DFT results

Q: What does DFT (r2SCAN) give for a (10-10)-oriented surface of hexagonal Hf<sub>6</sub>RuSb<sub>2</sub> (space group P-62m, #189)?
A: The surface energy is 1.57 J/m2.

Q: What does DFT (r2SCAN) give for a (010)-oriented surface of orthorhombic LiZr<sub>2</sub>N<sub>3</sub> (space group Cmcm, #63)?
A: The surface energy is 1.31 J/m2.

Q: What does DFT (r2SCAN) give for a (24-1)-oriented surface of monoclinic Zn<sub>2</sub>WO<sub>4</sub> (space group C2/c, #15)?
A: The surface energy is 0.38 J/m2.

Q: What does r2SCAN+rVV10 give for a (102)-oriented surface of orthorhombic KGaSb<sub>4</sub> (space group Pnma, #62) (remark: perhaps lowered by a distortion)?
A: The surface energy is 0.57 J/m2.

Q: What does DFT (r2SCAN) give for the (10-10) surface of Ti10Ga3As3 (space group P-62m)?
A: The surface energy is 1.88 J/m2.

Q: What does DFT (r2SCAN) give for a (111)-oriented surface of orthorhombic Zr<sub>6</sub>ON<sub>2</sub> (space group Pnnm, #58)?
A: The surface energy is 2.01 J/m2.

Task: estimate the r2SCAN+rVV10 result for a (100)-oriented surface of orthorhombic Li<sub>2</sub>SiOS<sub>2</sub> (space group Cmc2<sub>1</sub>, #36).
Answer: surface energy 0.26 J/m2

Q: What does DFT (r2SCAN) give for a (012)-oriented surface of triclinic Fe<sub>4</sub>Ni<sub>3</sub> (space group P-1, #2)?
A: The surface energy is 2.45 J/m2.